First-principles data

| compound | symmetry | system | method | remark | formation energy [eV] |
|---|---|---|---|---|---|
| tetragonal Ca2RhPdN | P4/mmm, no. 123 | neutral Pd on the Ca site, 40-atom cell, from the pure elements | r2SCAN | - | 2.41 |
| Al3B2P3As2 | R3m | neutral Al vacancy (next to 4 P), 70-atom cell, from the pure elements | LDA | doubtful: it includes the strain energy of another functional's geometry | 3.63 |
| tetragonal Ca2CoPt3Si4 | P-4m2, no. 115 | neutral Co on the Pt site (5-fold site), 30-atom cell, from the pure elements | PBEsol | - | 0.97 |
| orthorhombic Ag5In2Sn | Pmmm, no. 47 | neutral Ag vacancy defect (site 2 of 4), 32-atom cell, from the pure elements | r2SCAN+SOC | doubtful: it includes the strain energy of another functional's geometry | 0.03 |
| trigonal Zr4SnSe5Te5 | P3m1, no. 156 | neutral Se vacancy defect (site 2 of 5), 45-atom cell, from the pure elements | SevenNet-0 (machine-learned potential) | doubtful: it includes the strain energy of another functional's geometry | 2.26 |
| monoclinic NbW5Mo2 | C2/m, no. 12 | neutral Nb on the W site (next to 2 Nb and 6 W), 24-atom cell, from the pure elements | PET-OMat-S (machine-learned potential) | - | -0.10 |
| tetragonal Ru4Zn2GaGe | P4/mmm, no. 123 | neutral Zn vacancy defect (site 1 of 2), 32-atom cell, from the pure elements | r2SCAN+SOC | doubtful: it includes the strain energy of another functional's geometry | 1.98 |
| monoclinic Sn2Si4C3Ge3 | Pm, no. 6 | neutral Si on the Sn site (next to 1 C), 24-atom cell, from the pure elements | r2SCAN | - | -0.87 |
| ceria (CeO2) | - | neutral Zn at an interstitial site, 24-atom cell, O-rich | r2SCAN | - | 2.81 |
| BeCdSe2 | P-4m2 | neutral F interstitial, 32-atom cell, from the pure elements | PET-MAD-S 1.6 (machine-learned potential) | - | -2.93 |
| TaNbCo8Al2 | P3m1 | neutral Al vacancy (next to 3 Al, 12 Co and 1 Nb), 36-atom cell, from the pure elements | PBEsol | - | 2.79 |
| rhombohedral ordered Zr0.4Ti0.6C | R-3m, no. 166 | neutral Zr vacancy defect, 40-atom cell, from the pure elements | r2SCAN+SOC | doubtful: it includes the strain energy of another functional's geometry | 9.32 |
| monoclinic Pt4Ni3Ga | C2/m, no. 12 | neutral Ni vacancy defect (next to 4 Ni and 8 Pt), 32-atom cell, from the pure elements | PBEsol | - | 1.17 |
| orthorhombic V4C2Si | Cmcm, no. 63 | neutral C vacancy defect, 42-atom cell, from the pure elements | MACE-MPA-0 (machine-learned potential) | - | 1.42 |
| Ba3Fe3Si2TaO14 | P321 | neutral O vacancy (site 1 of 3), 46-atom cell, from the pure elements | PBEsol | not the ground state | 5.36 |
| monoclinic SnSi10C | Pm, no. 6 | neutral C vacancy defect, 48-atom cell, from the pure elements | MACE-MPA-0 (machine-learned potential) | - | -0.92 |
| cubic Fr2MoCl6 | Fm-3m, no. 225 | neutral Fr vacancy defect, 36-atom cell, from the pure elements | MS0 | doubtful: it includes the strain energy of another functional's geometry | 3.77 |
| monoclinic SiTe2 | C2/c, no. 15 | neutral Li at an interstitial site, 36-atom cell, Te-rich | r2SCAN+D3(BJ) | doubtful | -1.28 |
| monoclinic VPtS4 | C2/m, no. 12 | neutral S vacancy defect (next to 2 Pt and 1 V), 36-atom cell, from the pure elements | r2SCAN+D3(BJ) | - | 1.61 |
| rhombohedral Nb3Ru4Ga | R-3m, no. 166 | neutral Nb vacancy defect (14-fold site), 32-atom cell, from the pure elements | PET-OMat-S (machine-learned potential) | - | 1.17 |
| rhombohedral Li4RuH6 | R-3c, no. 167 | neutral Ru on the Li site (8-fold site), 44-atom cell, from the pure elements | HSE06 | doubtful: it includes the strain energy of another functional's geometry | 3.22 |
| Hf4SSe7 | P3m1 | neutral Se vacancy (site 2 of 7), 36-atom cell, from the pure elements | PET-OMat-S+D3(BJ) (machine-learned potential) | - | 3.39 |
| monoclinic Ta2NbCN2 | Cm, no. 8 | neutral N vacancy defect (next to 4 Nb and 2 Ta), 36-atom cell, from the pure elements | r2SCAN | - | 4.11 |
| tetragonal TaRhZn2 | P4mm, no. 99 | neutral Zn on the Rh site, 32-atom cell, from the pure elements | r2SCAN+D3(BJ) | - | 1.39 |